r2SCAN gives ordered Ta₀.₂Nb₀.₈Mo [P4/mmm] a nearest neighbours (Nb–Mo) of 2.78 Å and a nearest neighbours (Ta–Mo) of 2.79 Å.
r2SCAN predicts that Hf₂CuB₂ [Cmmm] has a nearest neighbours (B–B) of 1.79 Å, a nearest neighbours (Hf–B) of 2.47 Å and a nearest neighbours (Cu–B) of 2.48 Å.
r2SCAN gives Ca₃YAg₄ [P4/mmm] a nearest neighbours (Y–Ag) of 3.09 Å and a nearest neighbours (Ca–Ag) of 3.18 Å.
r2SCAN+rVV10 predicts that Sr₃Bi₂F [Pnma] has a nearest neighbours (Sr–F) of 2.48 Å and a nearest neighbours (Sr–Bi) of 3.31 Å.
r2SCAN gives Mn₄GaC₂P [P-6m2] a nearest neighbours (Mn–C) of 1.95 Å, a nearest neighbours (Mn–P) of 2.35 Å and a nearest neighbours (Mn–Ga) of 2.68 Å.
r2SCAN predicts that Sc₂CuIn [P4/mmm] has a nearest neighbours (Sc–Cu) of 2.81 Å and a nearest neighbours (Sc–In) of 3.09 Å.
r2SCAN gives BaCu₂In₃ [P6/mmm] a nearest neighbours (Cu–In) of 2.78 Å and a nearest neighbours (Ba–Cu) of 3.52 Å.
r2SCAN+rVV10 predicts that C₂₄H₁₆Cd₂N₁₈ [P-1] has a nearest neighbours (C–H) of 1.08 Å, a nearest neighbours (N–N) of 1.16 Å, a nearest neighbours (C–N) of 1.33 Å and a nearest neighbours (Cd–N) of 2.27 Å.